Calculated properties

gas-phase dissociative electron attachment e⁻ + PdH(hfac) → Pd(hfac) + H⁻, hfac: hexafluoroacetylacetonato by PBE0-D3(BJ)//ωB97X-D3(BJ) (remark: not checked against measurements) → 0 K thermochemical limit for the reaction 1.46 eV
hydroxylated α-cristobalite SiO₂(101) (single silanols, 4.9 OH/nm²), band of the bend of OH bonded to Si (the lower in wavenumber of 2 such; one mode per cell) at the reacting site after the step O-H* + SiMe3(NC4H8) → O-SiMe2(NC4H8)* + CH4, 1.6 nm² supercell by rev-vdW-DF2 (remark: not checked against measurements; the product may have lower forms) → out-of-plane IR intensity per cell 0.5 km/mol
reconstructed β-Si₃N₄(0001) surface, free of adsorbates, recoil ejection of Si from the surface, one trajectory, Si atom with 3 Si-N bonds to the surface, 0.66 Å down from the highest atom, given 22.33 eV at 50° from the outward surface normal, random unshadowed azimuth, cell area 1.50 nm², T = 0 K by r2SCAN molecular dynamics → increase in potential energy at t = 60.52 fs 12.39 eV, increase in potential energy at t = 71.24 fs 13.45 eV, increase in potential energy at t = 99.06 fs 15.44 eV
amorphous Ga-Zn mixed oxide with a molar Ga-to-Zn ratio of 1:1, O atom (bonded to 1 Ga and 3 Zn; 3.05 Å from the defect) at an O vacancy (charge 0; the missing O was bonded to 3 Ga; nearest metals Ga at 1.6 Å, Ga at 1.7 Å, Ga at 2.4 Å, Zn at 3.0 Å and Zn at 3.4 Å) by r²SCAN (remark: such values missed their lab check; a learned potential made the glass) → electric quadrupole coupling constant C_Q of the O-17 nucleus 3.39 MHz, η (EFG) 0.41